Calculated properties

We ran SevenNet-0 (machine-learned potential) on Sb_Ge (site 1 of 3) in Ge₅Te₆ [C2/m, monoclinic] (1 in 15) and found that its substitution energy is -0.08 eV.

When Pd₅Zn₆ [C2/m, monoclinic] is calculated with PBEsol (remark: doubtful: it relaxed to a cell whose proportions differ from the given one's by over 8%), the elastic Debye temperature θD is 274.7 K.

When BaSr2Cu [R-3m] is calculated with PBEsol, the enthalpy of formation is 0.07 eV per atom.

We ran HSE06 on Zr₆AlGaSe₂ [Amm2, orthorhombic] and found that its density of states within about 0.4 eV of the Fermi energy is 0.445 states/eV per atom and its Zr₃AlSe–Zr₃GaSe mixing energy (Cmcm endmembers as reference) is 0.244 meV atom⁻¹.

We ran rev-vdW-DF2 on W₃SeS₄Te [Cm, monoclinic] and found that its enthalpy of formation is -0.73 eV per atom.

When Ti_Mg in magnesium acetylide [P4₂/mnm, tetragonal] (1 in 16) is calculated with r²SCAN+rVV10, the cell spin magnetic moment is 2 Bohr magnetons and the max. atomic spin moment ms is 1.118 Bohr magnetons.

When the (112̄0) surface of PdAuCuSn₂ [P3m1, trigonal] (4.4 Å film) is calculated with PBEsol, the surface formation energy is 0.77 J m-2.

When Al_Sb in Ni₂SnSb [Pmmn, orthorhombic] (1 in 8) is calculated with HSE06, the substitution energy is 0.12 eV.

When P_Te in InSiTe₃ [P3̄1m, trigonal] (1 in 18) is calculated with rVV10, the calculated ε(lowest unoccupied) − ε(highest occupied) is 0.000 eV.

When Zn substituting for Al (site 2 of 3) in Ba7Al10 [R-3m] (1 in 20) is calculated with r²SCAN+SOC, the density of states within about 0.4 eV of the Fermi energy is 0.448 states/eV per atom.

When the (101) surface of Nb₂Rh [I4/mcm, tetragonal] (10.0 Å film) is calculated with HSE06, the work function Φ is 4.20 eV.

When a neutral B vacancy in Fe4Co3NiB4 [Amm2] (36-atom cell, from the pure elements) is calculated with r²SCAN+rVV10 (remark: doubtful: it includes the strain energy of another functional's geometry), the formation energy is 1.33 eV.

When the (110) surface of MgZrPdCu [F4̄3m, cubic] (6.8 Å film) is calculated with r2SCAN, the work function Φ is 3.77 eV.

We ran SevenNet-0 (machine-learned potential) on RbAgGaF₆ [C2, monoclinic] (remark: doubtful) and found that its volume is 18.6 Å³/atom.

When the (100) surface of Cr₂MnZnF₈ [C2/m, monoclinic] (6.8 Å film) is calculated with PBEsol (remark: not the ground state), the net magnetic moment μ is 1.07 μ_B/atom.

We ran r2SCAN on V_Nb⁰ in Ta₂NbC₃ [P3̄m1, trigonal] (48-atom cell, from the pure elements) (remark: doubtful) and found that its formation energy is 4.28 eV.

When the (100) surface of Ti₂IrGe₂ [P4/mnc, tetragonal] (12.8 Å film) is calculated with HSE03 (remark: doubtful: it includes the strain energy of another functional's geometry), the surface formation energy is 1.57 J m-2.

When the (101) surface of Fe₃Co₂ [P4/mmm, tetragonal] (11.0 Å film) is calculated with HSE06, the calculated energy gap is 0.00 eV.

We ran optB88-vdW on the (100) surface of BaPdGe₃ [I4mm, tetragonal] (4.5 Å film) and found that its density of states within about 0.2 eV of the Fermi energy is 0.682 states/eV per atom.

We ran SevenNet-0 (machine-learned potential) on CuGeAsS [R3m, rhombohedral] and found that its lowest optical-branch frequency at the BZ center (negative for an imaginary mode) is 55.43 cm^-1.

When Ti₃MoRh [Cmcm, orthorhombic] is calculated with PBEsol, the lowest optical-branch frequency at the BZ center (negative for an imaginary mode) is 112.3 cm^-1.

We ran r2SCAN on S substituting for F in Cs2KCuF6 [Fm-3m] (1 in 24) and found that its mean shortest interatomic distance from the doping site is 2.209 Å and its relative variation of the volume per atom is 3.933 %.

We ran PBEsol on LiTaCoAl [F4̄3m, cubic] and found that its enthalpy of formation is -0.34 eV per atom.

When Rb substituting for K (site 2 of 3) in K3NaCu2P2 [Pm] (1 in 12) is calculated with HSE06, the calculated widest gap in the density of states around EF is 1.667 eV and the calculated ε(lowest unoccupied) − ε(highest occupied) is 1.667 eV.

We ran PBEsol on the (100) surface of Mg₃Pb₄Se₇ [C2/m, monoclinic] (8.3 Å film) and found that its electron affinity (EA) is 4.52 eV.

We ran optB88-vdW on the (100) surface of LaAu2Ag2 [I4/mmm] (10.0 Å film) and found that its surface formation energy is 1.27 J m-2.

We ran HSE06 on the (010) surface of Cu₂ZnSiSSe₃ [Cm, monoclinic] (3.8 Å film) and found that its electron affinity (EA) is 3.16 eV.

We ran PBEsol on a thin (101)-oriented layer of Sr₃Co₂O₄Cl₂ (about 8 Å thick, with Fe for the outermost Co) and found that its density of states within about 0.2 eV of the Fermi energy is 0.277 states/eV per atom, its degree of spin polarisation around EF is -77.38 % and its max. atomic spin moment ms is 3.059 Bohr magnetons.

We ran r2SCAN on the (100) surface of Mg₃Hf₂TaN₆ [C2/m, monoclinic] (6.6 Å film) and found that its mean nearest-neighbour (NN) spacing is 2.130 Å, its vertical distance between the film's topmost and bottommost nuclei is 4.499 Å and its shortest interatomic distance is 2.082 Å.

We ran r2SCAN on SrHOBr [C2/m, monoclinic] and found that its enthalpy of formation is -2.25 eV per atom.

We ran r²SCAN+SOC on the (100) surface of NbCu₂ [I4/mmm, tetragonal] (8.1 Å film) and found that its density of states within about 0.2 eV of the Fermi energy is 0.766 states/eV per atom.

When Si_C in calcite (calcium carbonate) (1 in 8) is calculated with RS-DDH, the calculated widest gap in the density of states around EF is 8.288 eV and the calculated ε(lowest unoccupied) − ε(highest occupied) is 8.288 eV.